Computed values

1. low-cristobalite SiO$_2$(101) (single-silanol coverage: 4.9 nm⁻²), band of the rock of CH3 bonded to Si (the highest in wavenumber of 3 such; 2 modes per cell) at the reacting site after the step O-H* + SiMe3(OMe) → O-SiMe2(OMe)* + CH4, 1.6 nm² supercell: r²SCAN+rVV10 (remark: such values missed their lab check in r2SCAN+rVV10; the product may have lower forms) intensity-weighted centroid of the harmonic frequencies 841 cm-1, harmonic frequency of the deuterated isotopologue (D replacing H) 753 cm-1